First-principles data

crystal	case	functional	shortest bond from adsorbate F to surface C [Å]
atomic F adsorbed on graphite(0001)	coverage 0.77 per nm²	r2SCAN+rVV10	1.52